Calculated properties

β-ZrF4(100) surface, reaction Zr* + 4 F* + 2 PEt3(g) → Zr vacancy + ZrF4(PEt3)2(g) at a top Zr atom (originally bonded to 6 F), 1.54 nm² cell | HSE06-D3(BJ)//r2SCAN+rVV10 (remark: not checked against measurements) | overall reaction energy, normalised to the number of atoms removed 1.26 eV
the aqueous cleavage of the Si-Ge bond of Si(GeH3)(OH)F-GeH3 (a cluster model of SiGe) by HF, 3 further explicit waters, etchant at 1 mol/L, associative path | PBE0-D3(BJ)/SMD//B3LYP-D4 (remark: this method missed its lab check) | ΔGRC relative to isolated reactants (T = 25 °C) 13.7 kJ/mol | Gibbs free energy of the first transition state (Si-F bond formation and 2 H transfers) relative to the separated reactants at 25 °C 40.2 kJ/mol | free energy of intermediate 1 (adduct) at 25 °C with respect to the separated reactants 27.9 kJ/mol | ΔG_TS2 relative to the free reactants (Si-Ge breaking, T = 25 °C) 64.3 kJ/mol | Gibbs free energy of the second intermediate (bond cleaved, new group on the central atom) relative to the separated reactants at 25 °C 42.7 kJ/mol | Gibbs free energy of the product complex relative to the separated reactants at 25 °C -77.3 kJ/mol
wurtzite ZnO [P63mc], Na on Zn's site next to S on O's site, charge 0, spin 1/2, about C3v symmetry, nucleus: Zn with 4 O at 1.98 Å, 3.15 Å from the atom with the most spin | PBEsol on HSE06 geometries (remark: this charge is never the stable one; not a gapped ground state in this method; the isotropic part lacks core polarization) | isotropic part of the zinc-67 hyperfine coupling -4.40 MHz | ⁶⁷Zn dipolar hyperfine coupling T (A∥ = a_iso + 2T) -0.02 MHz
amorphous gallium zinc oxide with an atomic Ga:Zn ratio of 5:1, O atom (neighbours Ga at 1.83 Å (which has 4 O), Ga at 1.88 Å (5 O), Zn at 2.04 Å (5 O), Ga at 2.13 Å (5 O)), defect-free, quenched sample 6, 1 eV broadening, energy scale calibrated to ZnO's measured peak | LAK with a full core hole on r2SCAN geometries (remark: not checked against measurements; a learned potential made the glass) | σ_peak (O K-edge absorption, 1st of 2 peaks) 1.29 Mb | absolute height of the 2nd of 2 peaks in the oxygen K-edge absorption spectrum 0.78 Mb
NiSi [Pnma], La migration by the vacancy mechanism, on Si's site, paired with a vacancy of Si, axes b < a < c | RPBE on r2SCAN geometries (remark: not checked against measurements; an upper bound; activation energies built on it missed their lab check) | migration energy along [010] 1.53 eV | upper bound on the migration barrier within the (001) plane 2.11 eV | upper-bound activation energy for migration in three dimensions 2.30 eV
In replacing Al near the interface of an amorphous Al2O3 layer on amorphous In3GaZn2O8, 1.0 Å into the amorphous Al2O3 from interface 2, at a site bonded to 5 O, Fermi level at the VBM of amorphous In3GaZn2O8, against tetragonal In and fcc Al | HISS (remark: one site in one model; a hybrid's energy for a metal is a doubtful reference; not checked against measurements) | formation energy, charge state 0 3.31 eV
zinc monoselenide [F-43m, cubic], in shear on (111) along [1-10], other stresses relaxed | RPBE | shear stress (true) at 21% applied shear strain 3.56 GPa | shear stress (true) at 24.5% applied shear strain 3.91 GPa | shear stress (true) at 28% applied shear strain 4.20 GPa | shear stress (true) at 31.5% applied shear strain 4.42 GPa | shear stress (true) at 35% applied shear strain 4.57 GPa | shear stress (true) at 38.5% applied shear strain 4.63 GPa
4H-carborundum, O-on-C substitution neighboring a Mg-on-Si substitution, 4H polytype, charge +1, spin 1/2, on the hexagonal site of C and the quasi-cubic site of Si, about C1 symmetry, nucleus: O with 3 Si at 1.91 to 1.92 Å and 1 Mg at 2.09 Å, part of the defect, 3.49 Å from the atom with the most spin | DD-PBE0 on HSE06 geometries | a_iso(¹⁷O) 1.46 MHz | ¹⁷O dipolar hyperfine coupling T (A∥ = a_iso + 2T) -0.49 MHz | ¹⁷O quadrupole coupling constant 4.67 MHz | site spin magnetisation (Voronoi-cell integration) 0.002 electrons
bare (0001)-oriented β-Si3N4 surface, intact adsorbed GeH4, coverage 0.67 per nm² | r2SCAN on r2SCAN+rVV10 geometries (remark: the surface is metastable, as it has a lower form; at best metastable, as a reacted form is lower) | adsorption-induced vacuum level shift ΔE_vac (relative to the surface without adsorbate) -0.51 eV
a Ge vacancy near the interface of GeO2 on Ge(001), 3.5 Å into the Ge from interface 1, at a site bonded to 4 Ge | TASK (remark: one site in one model; a nearby site is lower; a lower state of another sort isn't counted; not converged with the cell's size; the same calculation in HSE06 missed its lab check) | Fermi energy relative to the Ge VBM at which charge states -1 and -2 are equally stable 0.24 eV
neutral-water cleavage of the Si-Si bond in SiH3-SiH3, a cluster model for silicon, in the aqueous phase, 6 further explicit waters, in pure water, associative path | LC-ωPBE-D3(BJ)/SMD//B3LYP-D4 (remark: this method missed its lab check) | Gibbs free energy of the product complex relative to the separated reactants at 25 °C -46.1 kJ/mol
perovskite SrZrO3 with 1 Mg for Sr in 8 formula units, stress-free, space group Pm | DFT-PBEsol (remark: not checked against measurements) | calculated E_gap 3.77 eV
aqueous conversion of [Mg(C10H12N2O8)(H2O)]²⁻ (distorted octahedral, singlet, ligand bound by 2 amine N and 3 carboxyl O) to [Mg(C10H12N2O8)]²⁻ (octahedral, singlet, ligand bound by 2 amine N and 4 carboxyl O), balanced by liquid water; ligand, in any protonation state: ethylenediaminetetraacetate | ωB97M-V/SMD//B3LYP-D4 with no outer waters (remark: not checked against measurements) | ΔG⦵ at 25 °C -15.2 kJ/mol
cassiterite (tin(IV) oxide), Mn-on-Sn substitution, charge +1, spin 2, about C2v symmetry, nucleus: O with 1 Mn at 1.92 Å and 2 Sn at 2.09 to 2.11 Å, 1.92 Å from the atom with the most spin, mean of 4 alike | hybrid DFT (HSE06) | ¹⁷O principal hyperfine coupling constant (smallest in magnitude) -0.26 MHz | intermediate-magnitude principal value of the ¹⁷O hyperfine tensor 5.51 MHz | oxygen-17 hyperfine interaction tensor eigenvalue farthest from zero -8.75 MHz | A_iso^core(¹⁷O) 0.81 MHz
indium monophosphide, In-on-P antisite, charge 0, spin 1, about C3v symmetry, nucleus: In with 4 P at 2.55 to 2.56 Å, 6.48 Å from the atom with the most spin, mean of 6 alike | DD-PBE0 on HSE06 geometries | site spin magnetisation (Voronoi-cell integration) 0.014 electrons
Ti-doped tetragonal Hf0.25Zr0.75O2 (P42/nmc) with 3.12% of the cation sites substituted, stress-free, one quasi-random Zr24Hf7TiO64 cell | DFT (r2SCAN) (remark: not checked against measurements) | mean high-frequency relative permittivity 5.03